Computed values

PBE0-D3(BJ)//ωB97X-D3(BJ) run on gas-phase reaction WCl5 + cyclo[OSiH2OSiH2OSiH2] → W(OSiH2OSiH2OSiH2Cl)Cl4, second reactant: a molecular model of a siloxane ring of three Si; surface modeled: silica (remark: not checked against measurements; strong spin-orbit coupling is left out) finished: enthalpy of the doublet transition state relative to the separated reactants at 298 K = 30.5 kJ/mol
PW6B95-D3(BJ)//ωB97X-D3(BJ) run on the gas-phase oxidative addition CuCp + NH3 → CuH(NH2)Cp (remark: the same calculation in ωB97M-V missed its lab check on activation energies) finished: H(TS) − H(separated reactants) at 298 K on the triplet (S = 1) surface = 224.1 kJ/mol
ωB97M(2)//PBE0-D3(BJ) run on the gas-phase reaction SeH(SH) → Se + H2S (remark: not checked against measurements; the saddle lies below the separated products; the products need a change of spin) finished: one-step activation enthalpy at 298 K = 161.8 kJ/mol
r2SCAN-D4//PBE0-D3(BJ) run on gas-phase reaction Nb(NtBu)(NEt2)3 + NH3 → Nb(NtBu)(NH2)(NEt2)2 + HNEt2 (remark: not checked against measurements; the barrier from the reactants' complex may be much higher) finished: one-step barrier height in enthalpy at 298 K with respect to the free reactants = 24.8 kJ/mol
r2SCAN-D4//ωB97M-V run on the gas-phase reaction RhCl(PF3)2 + H2 → RhH(PF3)2 + HCl (remark: not checked against measurements; the saddle lies below the separated products; oxidative addition wasn't searched) finished: one-step barrier height in enthalpy at 298 K with respect to the free reactants = 19.2 kJ/mol